First-principles data

## InAl3As4 (P-43m, cubic), Ru_In defect, atomically ordered alloy, each species in equilibrium with its pure elemental phase
HSE06 results
remark: a hybrid suits this metal reservoir poorly; not checked against measurements
formation energy with Fermi level in mid gap: 2.10 eV
most stable charge with Fermi level in mid gap: 0.00 e
formation energy with Fermi level at valence band top (charge +1): 1.30 eV
formation energy with Fermi level at valence band top (charge 0): 2.10 eV
formation energy with Fermi level at valence band top (charge -1): 3.52 eV
formation energy with Fermi level at valence band top (charge -2): 5.33 eV